Compound, Case, Method, Remark, Result
Zn-on-Hf substitutional defect near the amorphous HfO2/amorphous In3GaZn2O8 heterointerface, "d = 2.0 Å from interface 1 into a-HfO2, local coordination 8 × O", HSE06, one site in one model; includes a wider rearrangement of the stack; involves a charge at which the stack's own anions bond to each other; not converged with the cell's size; this method missed its lab check; includes rebonding, mass-weighted displacement ΔQ between the charge states (+2/0) 11.8 amu^½ Å
β-ZrF4(-111), "ligand transfer F* + AlH(CH3)2 → H* + AlF(CH3)2, which hands H to a top Zr atom (originally bonded to 6 F), 1.80 nm² cell", HSE06-D3(BJ)//r²SCAN+rVV10, not checked against measurements, "adsorption energy before reaction (negative if bound) -1.55 eV; reaction energy (from the separated reactants to the separated products) 0.52 eV; reaction energy (from the separated reactants to the adsorbed products, before desorption) -1.13 eV; desorption energy of the gaseous product 1.66 eV; reaction energy (from the separated reactants to the separated products, in the surface's lowest form found) 0.34 eV"